Calculations on monoclinic Ga₇InN₈ (Cm) with r2SCAN+rVV10 yield a maximum acousto-optic figure of merit M2 for longitudinal waves of 5.55 10⁻¹⁵ s³/kg, a Brillouin figure (n⁷p²/ρv)_max of 176 10⁻⁹ m² s/kg, a pressure derivative of the average refractive index (dn/dP) of -5.42 10⁻³ per GPa and a maximum stress-optic coefficient of 4.82 per TPa.

Calculations on tetragonal Mg₅Te₄S (I4̄m2) with r2SCAN+rVV10 yield a maximum acousto-optic figure of merit M2 for longitudinal waves of 2.01 10⁻¹⁵ s³/kg, a Brillouin figure (n⁷p²/ρv)_max of 58.8 10⁻⁹ m² s/kg, a pressure derivative of the average refractive index (dn/dP) of 4.18 10⁻³ per GPa and a maximum stress-optic coefficient of 17.9 per TPa.

With r2SCAN+rVV10, we obtain for monoclinic Ga₆CaTe₁₀ (C2) a maximum acousto-optic figure of merit M2 for longitudinal waves of 360.50 10⁻¹⁵ s³/kg, a Brillouin figure (n⁷p²/ρv)_max of 3695 10⁻⁹ m² s/kg, a pressure derivative of the average refractive index (dn/dP) of 93.05 10⁻³ per GPa and a maximum stress-optic coefficient of 42.15 per TPa.

With r2SCAN+rVV10, we obtain for monoclinic BiO₂ (C2/c) a maximum acousto-optic figure of merit M2 for longitudinal waves of 25.21 10⁻¹⁵ s³/kg, a Brillouin figure (n⁷p²/ρv)_max of 372 10⁻⁹ m² s/kg, a pressure derivative of the average refractive index (dn/dP) of 2.61 10⁻³ per GPa and a maximum stress-optic coefficient of 22.86 per TPa.

Calculations on hexagonal CuMg₂Ca₂P₃ (P6₃/mmc) with r2SCAN+rVV10 yield a maximum acousto-optic figure of merit M2 for longitudinal waves of 3.45 10⁻¹⁵ s³/kg, a Brillouin figure (n⁷p²/ρv)_max of 207 10⁻⁹ m² s/kg, a pressure derivative of the average refractive index (dn/dP) of 2.31 10⁻³ per GPa and a maximum stress-optic coefficient of 14.86 per TPa.

Calculations on MgZnS2 (P-4m2) with r2SCAN+rVV10 yield a maximum acousto-optic figure of merit M2 for longitudinal waves of 0.65 10⁻¹⁵ s³/kg, a Brillouin figure (n⁷p²/ρv)_max of 52.0 10⁻⁹ m² s/kg, a pressure derivative of the average refractive index (dn/dP) of 1.17 10⁻³ per GPa and a maximum stress-optic coefficient of 14.21 per TPa.

Calculations on Ga4SnSb2Se (I-42m) with r2SCAN+rVV10 yield a maximum acousto-optic figure of merit M2 for longitudinal waves of 303.07 10⁻¹⁵ s³/kg, a Brillouin figure (n⁷p²/ρv)_max of 18140.8 10⁻⁹ m² s/kg, a pressure derivative of the average refractive index (dn/dP) of -66.14 10⁻³ per GPa and a maximum stress-optic coefficient of 20.1 per TPa.

Calculations on Tb2OSeF2 (P63/m) with r²SCAN yield a maximum acousto-optic figure of merit M2 for longitudinal waves of 1.45 10⁻¹⁵ s³/kg, a Brillouin figure (n⁷p²/ρv)_max of 61.0 10⁻⁹ m² s/kg, a pressure derivative of the average refractive index (dn/dP) of 3.63 10⁻³ per GPa and a maximum stress-optic coefficient of 1.54 per TPa.

Calculations on orthorhombic HgCuSeI (Pbam) with r2SCAN+rVV10 yield a maximum acousto-optic figure of merit M2 for longitudinal waves of 117.23 10⁻¹⁵ s³/kg, a Brillouin figure (n⁷p²/ρv)_max of 2750.5 10⁻⁹ m² s/kg, a pressure derivative of the average refractive index (dn/dP) of 30.51 10⁻³ per GPa and a maximum stress-optic coefficient of 60.4 per TPa.

Calculations on monoclinic LaCN₂Cl (P2₁/m) with r2SCAN+rVV10 yield a maximum acousto-optic figure of merit M2 for longitudinal waves of 3.46 10⁻¹⁵ s³/kg, a Brillouin figure (n⁷p²/ρv)_max of 301.2 10⁻⁹ m² s/kg, a pressure derivative of the average refractive index (dn/dP) of 6.28 10⁻³ per GPa and a maximum stress-optic coefficient of 7.50 per TPa.

With r2SCAN+rVV10, we obtain for PbCu2O2 (C2/c) a maximum acousto-optic figure of merit M2 for longitudinal waves of 132.40 10⁻¹⁵ s³/kg, a Brillouin figure (n⁷p²/ρv)_max of 1710.6 10⁻⁹ m² s/kg, a pressure derivative of the average refractive index (dn/dP) of 32.01 10⁻³ per GPa and a maximum stress-optic coefficient of 44.56 per TPa.

Calculations on monoclinic double perovskite NbYSr₂O₆ with r2SCAN+rVV10 yield a maximum acousto-optic figure of merit M2 for longitudinal waves of 0.30 10⁻¹⁵ s³/kg, a Brillouin figure (n⁷p²/ρv)_max of 28.0 10⁻⁹ m² s/kg, a pressure derivative of the average refractive index (dn/dP) of 0.65 10⁻³ per GPa and a maximum stress-optic coefficient of 4.69 per TPa.

Calculations on orthorhombic TaCu₂RbSe₄ (Ama2) with r2SCAN+rVV10 yield a maximum acousto-optic figure of merit M2 for longitudinal waves of 204.10 10⁻¹⁵ s³/kg, a Brillouin figure (n⁷p²/ρv)_max of 1353.2 10⁻⁹ m² s/kg and a pressure derivative of the average refractive index (dn/dP) of 55.93 10⁻³ per GPa.

Calculations on KCu2TaSe4 (Ama2) with r2SCAN+rVV10 yield a maximum acousto-optic figure of merit M2 for longitudinal waves of 183.44 10⁻¹⁵ s³/kg, a Brillouin figure (n⁷p²/ρv)_max of 1729.6 10⁻⁹ m² s/kg, a pressure derivative of the average refractive index (dn/dP) of 55.89 10⁻³ per GPa and a maximum stress-optic coefficient of 34.6 per TPa.

With r2SCAN+rVV10, we obtain for monoclinic Ga₂Cu₂Se₃S (C2) a maximum acousto-optic figure of merit M2 for longitudinal waves of 54.90 10⁻¹⁵ s³/kg, a Brillouin figure (n⁷p²/ρv)_max of 646.2 10⁻⁹ m² s/kg, a pressure derivative of the average refractive index (dn/dP) of -15.47 10⁻³ per GPa and a maximum stress-optic coefficient of 35.44 per TPa.

With r2SCAN+rVV10, we obtain for spinel In₅AgS₈ a maximum acousto-optic figure of merit M2 for longitudinal waves of 10.24 10⁻¹⁵ s³/kg, a Brillouin figure (n⁷p²/ρv)_max of 102 10⁻⁹ m² s/kg, a pressure derivative of the average refractive index (dn/dP) of -8.32 10⁻³ per GPa and a maximum stress-optic coefficient of 25.1 per TPa.